According to r2SCAN+rVV10, a film of R-3m Bi4Se3(0001) on I41/amd yttrium disilicide (103) has an ideal work of separation of 0.599 J m⁻², a shortest distance across the interface of 3.05 angstrom and a Φ(Bi4Se3) − Φ(YSi2) of 0.106 eV. At the r2SCAN+rVV10 level, a film of Im-3m sodium(110) on Pm-3m TmIn3(100), lattice match 4 shows an ideal work of separation of 1.15 J m⁻², a shortest distance across the interface of 3.16 angstrom and a Φ(Na) − Φ(TmIn3) of -1.40 eV. At the r2SCAN+rVV10 level, a film of R-3m PdCoO2(01-12) on F-43m gallium antimonide (110) (remark: this method failed a lab check: work of separation) shows an ideal work of separation of 1.18 J m⁻². At the r2SCAN+rVV10 level, F-43m LuNiSb(110) on Fd-3m Si(110) shows an ideal work of separation of 2.21 J m⁻², a shortest distance across the interface of 2.27 angstrom and an interface dipole of -1.19 eV. At the r2SCAN+rVV10 level, Fm-3m Pd(110) on Cmce BaSiN2(010) (remark: this method failed a lab check: work of separation) shows an ideal work of separation of 1.43 J m⁻². According to r2SCAN+rVV10, a film of P-6m2 niobium nitride (10-11) on Fm-3m PtSn2(111) has an ideal work of separation of 2.63 J m⁻², a shortest distance across the interface of 2.70 angstrom and a Φ(NbN) − Φ(PtSn2) of -0.937 eV. According to r2SCAN+rVV10, a film of P4/nmm lanthanum oxyfluoride (100) on Pn-3m cuprous oxide (110) has an ideal work of separation of 1.64 J m⁻², a shortest distance across the interface of 1.79 angstrom and an interface dipole of -1.54 eV. At the r2SCAN+rVV10 level, I-42m Cu2ZnGeS4(001) on Cmce Bi2TeO6(010) shows an ideal work of separation of 0.633 J m⁻², a shortest distance across the interface of 2.09 angstrom and an interface dipole of -0.888 eV.